Calculated properties

Q: What does LDA give for rocksalt MgO with 8 Mg replaced by Be in a supercell of 16 formula units (one SQS supercell relaxed to zero stress, P1 symmetry, pseudocubic a ≤ b ≤ c) (remark: not checked against measurements; the rock-salt cell is probably only metastable; the rock-salt cell is far from its ideal form; includes local shifts around the defects)?
A: The avg. Mg polar shift ∥ a is 0.079 angstrom, the average polar displacement of Mg along b is 0.080 angstrom, the avg. Mg polar shift ∥ c is 0.047 angstrom and the ionic polarization calculated from formal charges is 41.1 μC cm⁻².